Calculated properties

Calculations on Fr2PbCl6 (Fm-3m) with r2SCAN+rVV10 yield a mean Bader charge (Fr) of 0.89 e, a mean Bader charge (Pb) of 1.75 e and a mean Bader charge (Cl) of -0.59 e.
With DFT (r2SCAN), we obtain for Sc$_{3}$Pd$_{2}$PtGa$_{3}$ (P$\bar{6}$2m) a mean Bader charge (Sc) of 1.61 e, a mean Bader charge (Pd) of -1.52 e, a mean Bader charge (Pt) of -1.56 e and a mean Bader charge (Ga) of -0.08 e.